Simulation summary

amorphous indium-gallium oxide (1:5 In:Ga), Ga atom (bonded to 5 O at 1.87 to 2.08 Å), defect-free, quenched sample 8
functional: r2SCAN with semicore states
remark: such values missed their lab check; a learned potential made the glass
C_Q (e²qQ/h) of ⁷¹Ga: -8.5 MHz

amorphous In-Ga-Zn oxide (In:Ga:Zn = 1:4:1), Ga atom (neighbours O at 1.82, 1.86, 1.87 and 1.91 Å; nearest metal In at 3.16 Å; 2.28 Å from the defect) at an O vacancy (charge +2; the missing O was bonded to 2 Ga and 1 Zn; nearest metals Zn at 2.0 Å, Ga at 2.3 Å, Ga at 2.6 Å, In at 3.0 Å and Ga at 3.7 Å)
functional: r²SCAN
remark: such values missed their lab check; a learned potential made the glass; includes a lasting rearrangement of the glass
C_Q (e²qQ/h) of ⁷¹Ga: 10.9 MHz
quadrupole asymmetry parameter η: 0.26

amorphous indium-gallium oxide (3:1 In:Ga), Ga atom (bonded to 4 O; 2.92 Å from the defect) at interstitial H (charge -1; as H on metal; nearest metals In at 1.8 Å, In at 2.0 Å, Ga at 2.9 Å, In at 3.1 Å and In at 3.3 Å)
functional: r²SCAN
remark: such values missed their lab check; a learned potential made the glass; usually not the lowest form at this charge
C_Q (e²qQ/h) of ⁷¹Ga: 27.6 MHz
quadrupole asymmetry parameter η: 0.43

amorphous InGaZnO_x (In/Ga/Zn molar ratio 1/2/1), Ga atom (with a share of the trapped electrons; neighbours O at 1.88, 1.89 and 1.93 Å; nearest metal Zn at 2.51 Å; 1.76 Å from the defect) at an O vacancy (charge 0; the missing O was bonded to 2 In and 1 Ga; nearest metals Zn at 1.5 Å, Ga at 1.8 Å, In at 2.2 Å, In at 2.4 Å and In at 3.7 Å)
functional: r²SCAN
remark: such values missed their lab check; a learned potential made the glass
C_Q (e²qQ/h) of ⁷¹Ga: 16.0 MHz
quadrupole asymmetry parameter η: 0.66

amorphous indium-gallium oxide (1:2 In:Ga), Ga atom (bonded to 4 O at 1.85 to 1.86 Å), defect-free, quenched sample 8
functional: r2SCAN with semicore states
remark: such values missed their lab check; a learned potential made the glass
C_Q (e²qQ/h) of ⁷¹Ga: -7.9 MHz

amorphous gallium-zinc oxide (2:1 Ga:Zn), Ga atom (bonded to 4 O at 1.83 to 1.85 Å), defect-free, quenched sample 8
functional: LAK on r2SCAN geometries
remark: such values missed their lab check; a learned potential made the glass
C_Q (e²qQ/h) of ⁷¹Ga: 10.4 MHz

amorphous InGaZnO_x (In/Ga/Zn molar ratio 2/3/1), Ga atom (bonded to 5 O; 3.12 Å from the defect) at interstitial H (charge -1; as H on metal; nearest metals In at 1.9 Å, In at 1.9 Å, In at 2.8 Å, Ga at 3.0 Å and Ga at 3.1 Å)
functional: HSE06 on r2SCAN geometries
remark: such values missed their lab check; a learned potential made the glass; usually not the lowest form at this charge; includes a lasting rearrangement of the glass
C_Q (e²qQ/h) of ⁷¹Ga: 11.9 MHz

amorphous InGaZnO_x (In/Ga/Zn molar ratio 10/1/1), Ga atom (bonded to 4 O at 1.82 to 1.90 Å), defect-free, quenched sample 5
functional: LAK on r2SCAN geometries
remark: such values missed their lab check; a learned potential made the glass
C_Q (e²qQ/h) of ⁷¹Ga: 19.1 MHz

amorphous In-Ga-Zn oxide (In:Ga:Zn = 3:2:1), Ga atom (bonded to 4 O at 1.83 to 1.93 Å), defect-free, quenched sample 3
functional: r2SCAN with semicore states
remark: such values missed their lab check; a learned potential made the glass
C_Q (e²qQ/h) of ⁷¹Ga: 23.3 MHz

amorphous Ga-Zn oxide (Ga:Zn = 1:2), Ga atom (bonded to 4 O; 3.30 Å from the defect) at an O vacancy (charge 0; the missing O was bonded to 1 Ga and 3 Zn; nearest metals Zn at 1.7 Å, Zn at 1.8 Å, Zn at 1.9 Å, Ga at 3.0 Å and Zn at 3.2 Å)
functional: r²SCAN
remark: such values missed their lab check; a learned potential made the glass; includes a lasting rearrangement of the glass
C_Q (e²qQ/h) of ⁷¹Ga: -9.7 MHz
quadrupole asymmetry parameter η: 0.87

amorphous InGaZnO_x (In/Ga/Zn molar ratio 1/3/6), Ga atom (bonded to 4 O at 1.82 to 1.90 Å), defect-free, quenched sample 6
functional: LAK on r2SCAN geometries
remark: such values missed their lab check; a learned potential made the glass; the sign means little, as η is near 1
C_Q (e²qQ/h) of ⁷¹Ga: -10.7 MHz

amorphous indium-gallium oxide (1:1 In:Ga), Ga atom (bonded to 4 O; 3.15 Å from the defect) at an O vacancy (charge +2; the missing O was bonded to 2 In and 1 Ga; nearest metals In at 2.1 Å, In at 2.7 Å, Ga at 3.0 Å, Ga at 3.0 Å and Ga at 3.2 Å)
functional: r²SCAN
remark: such values missed their lab check; a learned potential made the glass; includes a lasting rearrangement of the glass
C_Q (e²qQ/h) of ⁷¹Ga: 12.9 MHz
quadrupole asymmetry parameter η: 0.59